| Formula | Space group | Case | Functional | Remark | Result |
|---|---|---|---|---|---|
| interstitial H near the interface of HfO2 on Si(001) | - | 0.6 Å into the Si from interface 1, the upper (001) face of Si against HfO2, bonded to 1 O at charge +1, bonded to 1 Hf + 1 Si at charge -1 | r2SCAN | one site in one model; one charge is only metastable; its depth differs with its charge; the same calculation in HSE06 missed its lab check | transition level above valence band of Si (+1/0) 1.83 eV; transition level above valence band of Si (+1/-1) 1.04 eV |
| reaction RuH2(PF3)4* + H* → RuH(PF3)4* + H2* on Al-terminated RuAl(100) | - | - | r²SCAN+rVV10//rev-vdW-DF2 | this method puts whole depositions too far uphill | reaction energy (each species adsorbed separately) -0.68 eV |
| cubic Cu (copper) | Fm-3m | exchange of a solute Ta atom with a neighboring Cu vacancy, jump distance 2.53 Å, fractional displacement (0, 0.5, 0.5) | PBEsol + a wind-force scattering model | the same calculation in r2SCAN missed its lab check; may depend on the cell's size | electron-wind coefficient K, the wind's effective charge times the resistivity (negative if pushed along the electron flow) (current along the jump) -579 μΩ cm |
| Cl substituting for Al at the (211) twin boundary in θ-CuAl2 | - | solute coverage 1.36 atoms/nm² | LAK + Landauer transport | the same calculation in r2SCAN missed its lab check on pure metals' clean boundaries; may include another fault beside the boundary; may not be converged | specific resistance added to the clean boundary's 0.076 fΩ m²; specific resistance 1.02 fΩ m²; mean electron reflection probability 48.8 %; Landauer conductance per area 0.4770 ×10¹⁵ S/m² |
| CH3CH2CH2* → CH3CHCH2* + H* on N/Ti-terminated TiN(100) | - | - | rev-vdW-DF2 | not checked against measurements | reaction energy (each species adsorbed separately) 0.72 eV |
| clean NiSi(010) (Pnma setting, b the shortest axis) | - | C atom (bonded to O and W, and to Si of the surface) of intact adsorbed W(CO)6, surface concentration Γ = 0.89 nm⁻² | r²SCAN ΔSCF on r²SCAN+rVV10 geometries | its lab check passed, but had no case like this; the thin slab distorts; the surface is metastable, as it has a lower form; a bond of the surface opens | core-level C 1s binding energy (from the Fermi level, calibrated to one measured line) 284.32 eV |
| Cl-segregated Cu(111)/3C-SiC(-1-1-1) coincidence interface, C-terminated | - | A = 0.72 nm² per solute, coincidence lattice of 13:9 surface meshes, azimuthal rotation 13.9°, SiC strained by -1.4% and -1.4% | r2SCAN | not checked against measurements; an idealized interface, with no sites tried inside the SiC | segregation energy from a substitutional site in bulk Cu (negative if bound) (most stable site) -0.77 eV |
| 5-atom Ta nanocluster on the CH3-capped Si(111) surface, one CH3 per top Si atom | - | minimum-energy configuration found, non-reacted with the surface | r²SCAN+rVV10 | this method missed its lab check; may include a change of the surface itself; rests on an intact structure that is metastable against reacting with the surface | binding energy per atom against isolated adatoms (positive if bound) 4.41 eV; energy to detach one atom as an isolated adatom 6.21 eV |
| reaction of H2O with Si(OH)(AsH2)(SiH3)2 in water to give Si(OH)2(AsH2)(SiH3) and SiH4 | - | undissociated species, c = 1 mol/L, pure H2O as implicit solvent only | r²SCAN-D4/SMD//B3LYP-D4 | checked against only a few measurements | Gibbs energy of reaction at 25 °C -97.8 kJ/mol |
| silanol-terminated SiO2 (α-cristobalite, (101) face) with 4.9 single ≡Si–OH sites per nm² | - | C atom (in C9H23HfN3; bonded to 3 H and C; one of 3 alike) of the adsorbed product of the step O-Hf(NEtMe)3* + H → O-Hf(NEtMe)2(NMeCHMe)* + H2 (earlier: Hf(NEtMe)4 binds at O-H and loses NEtMe as HNEtMe), surface concentration Γ = 0.61 nm⁻² | PBEsol ΔSCF on r²SCAN+rVV10 geometries | its lab check passed, but had no case like this; the product may have lower forms | core-level C 1s binding energy (from the vacuum level of the adsorbate-free surface, calibrated to one measured line) 290.07 eV |
| CH2CCHCCH2* → CH2CCH* + CH2C* on Al/Sc-terminated Al3Sc(111) | - | - | rev-vdW-DF2 | - | C-C distance in the transition state (breaking bond) 2.13 Å; magnitude of the transition state's imaginary frequency (rigid slab) 249 cm-1; net Bader charge on the adsorbate in the transition state -3.23 e; zero-point correction to the forward barrier -0.10 eV |
| wurtzite GaN(0001) film sandwiched between O-terminated RuO2(101) electrodes under short-circuit conditions | - | 8 cation layers, rutile RuO2 strained to match the film, single-domain state | RPBE on r²SCAN+rVV10 geometries | the same calculation in HSE06 missed its lab check; the electrode is strained by up to 5.2%; an electrode reconstructed; an interface reacted; in GaN, electron barriers came out too high and hole barriers too low | electron barrier (interface that the polarization points away from) 1.42 eV; electron barrier (interface that the polarization points toward) 0.68 eV; hole barrier (interface that the polarization points away from) 0.63 eV; hole barrier (interface that the polarization points toward) 1.37 eV |